Calculated properties

According to r²SCAN+rVV10, the reaction F* + H* → HF(g) (recombinative desorption) at an adatom and the nearest rest atom (Ge-F and Sn-H) on otherwise clean Ge(111)-2×2 with adatoms (1.66 nm² cell) has a F-H distance at the transition state (a bond that the reaction forms) of 1.28 Å, a Sn-H distance at the transition state (a bond that the reaction breaks) of 1.91 Å, a Ge-F distance at the transition state (a bond that the reaction breaks) of 2.02 Å and a lower bound on the transition state's imaginary frequency of 930 cm-1.